DFT results

- Cd3SeTe2 (P-4m2), S substituting for Te (site 2 of 3), 1 in 8: PET-MAD-S 1.6+D3(BJ) (machine-learned potential) substitution energy -0.53 eV
- VNiGa (P63/mmc), (11-20) surface, 6.2 Å film: HSE06 hybrid DFT (remark: doubtful: it includes the strain energy of another functional's geometry) surface energy σ 1.96 J/m²
- Hf2ZrTiPd4Ge8 (I4mm): DFT (PBEsol) cell volume per atom 16.4 Å^3/atom
- (1 0 0) Ni5Al3 surface (Pbam), 4.9 Å film: BLYP DOS within ~0.2 eV of EF 0.742 states/eV per atom